compound	space group	case	method	remark	result
Au2CdTe2	P21/m	-	PET-OMat-S (machine-learned potential)	-	cell volume per atom 25.2 A^3/atom
Hf2Ti6SiGe3	C2	-	DFT-PBEsol	-	reflectivity at 589 nm 54.62 %; refractive index at 589 nm 3.232; extinction coefficient at 589 nm 3.252; refractive index at 193 nm 1.643; extinction coefficient at 193 nm 2.525
LaSnSbO6	P-31c	-	MACE-MPA-0 (machine-learned potential)	-	bulk modulus B0 124 GPa
CoCuAl6	P-6m2	-	DFT-r2SCAN	-	cell volume per atom 14.4 A^3/atom
Hf4WS4Se6	P3m1	-	r2SCAN+rVV10	doubtful: the average over energy may be far from the value at the Fermi level itself, and can even change the other way	near-Fermi-level density of states (DOS, window half-width ≈ 0.4 eV) 0.204 states/eV per atom
Er3GaO	Pm-3m	-	sX-LDA	-	net magnetization 2.01 μ_B/atom
Ta5WMo4	P4/mmm	-	EAM (force field)	-	min. optical phonon freq. at Γ (imag. as negative) 51.15 1/cm
Co2Cu5Al	R-3m	-	MACE-MPA-0 (machine-learned potential)	without LO-TO splitting	highest optical phonon frequency at Γ 314 1/cm
VPd4Si5	P3m1	-	DFT-PBEsol	-	heat of formation -0.28 eV per atom
Hf4Fe4Cu2Rh2AlIn3	Fmm2	-1% biaxial strain in the (001) plane	DFT-r2SCAN	-	net magnetization 0.19 μ_B/atom
Fe5CoGa2	Pbam	-	DFT-r2SCAN	-	cell volume per atom 12.1 A^3/atom
Sc2SeO5	Aem2	-	rVV10	-	cell volume per atom 12.7 A^3/atom